- wurtzite cadmium(II) selenide (P63mc), uniaxial strain ε = +3% along [0001]: WC calculated band gap 0.4 eV [experimental value: unstrained CdSe (wurtzite, P63mc): band gap 1.75 eV (300 K)]
- Cu2InAlTe4 (I-4), uniaxial strain ε = +2.4% along [110]: DFT (PBEsol) hole mass (harmonic mean over directions) 0.149 m_e, energy relative to the unstrained cell 3.013 meV/atom, uniaxial stress, positive in tension 1.468 GPa
- SrPbTi2O6 (P4mm): HSE03 calculated smallest direct gap 3.512 eV
- ordered Sr0.5Ca0.5O (R-3m), uniaxial strain ε = -1.2% along [0001]: DFT (PBE) lattice constant a 3.554 Å, lattice constant c 17.20 Å, density 4.230 g/cm³, mean distance to the nearest neighbour 2.480 Å, shortest distance from Ca to its first shell of neighbours 2.457 Å, longest distance from Ca to its first shell of neighbours 2.457 Å